First-principles data

HfO2 (Pca21), C on O's site next to N on O's site, charge 0, spin 1/2, on the O site with 4 Hf at a mean 2.18 Å and the O site with 4 Hf at a mean 2.18 Å, about C1 symmetry, nucleus: C with 1 N at 1.45 Å and 4 Hf at 2.18 to 2.57 Å, part of the defect and with the most spin / PBEsol on HSE06 geometries (remark: the electron may be partly the host's own) / isotropic ¹³C hyperfine coupling a 34.1 MHz / axial ¹³C hyperfine coupling b (A∥ = a + 2b) 45.4 MHz / net spin on the atom (in its Voronoi cell) 0.490 electrons
4H-carborundum, Sc–F defect pair (Sc_Si–Fᵢ), 4H polytype, charge -1, spin 1/2, on the quasi-cubic site of Si, about C1 symmetry, nucleus: C with 4 Si at 1.87 to 1.90 Å, 2.69 Å from the atom with the most spin / r2SCAN on HSE06 geometries (remark: this charge is never the stable one; in a test radical the isotropic part was over 25% off the all-electron value) / isotropic ¹³C hyperfine coupling a 36.4 MHz / axial ¹³C hyperfine coupling b (A∥ = a + 2b) 9.25 MHz
C (Fd-3m), Pd on C's site, charge -1, spin 3/2, about Td symmetry, nucleus: C with 4 C at 1.54 to 1.56 Å, 2.96 Å from the atom with the most spin, mean of 12 alike / PBEsol on HSE06 geometries / isotropic ¹³C hyperfine coupling a 3.65 MHz / axial ¹³C hyperfine coupling b (A∥ = a + 2b) -0.37 MHz / net spin on the atom (in its Voronoi cell) 0.017 electrons